Calculated properties

Within r²SCANh, Sc4Ga2Ge3O15 in Cc (remark: doubtful: it includes the strain energy of another functional's geometry) is found to have an energy of mixing from Sc2GeO5 and Ga2GeO5 in the C2/c structure of 15.68 meV/atom. Within HSE, Sc7Ga5Ge6O30 in P1 (remark: doubtful: it includes the strain energy of another functional's geometry) is found to have an energy of mixing from Sc2GeO5 and Ga2GeO5 in the C2/c structure of 24.08 meV/atom.